{"compound": "Zr3Cu4Si2", "space_group": "P-62m", "method": "r2SCAN", "phonon energy at 50% accumulation of the 77 K electrical resistivity [meV]": 17}
{"compound": "Nb₄GaSnC₂", "space_group": "P6̄m2, #187", "method": "PBEsol + spin-orbit coupling", "phonon energy at 50% accumulation of the 77 K electrical resistivity [meV]": 18}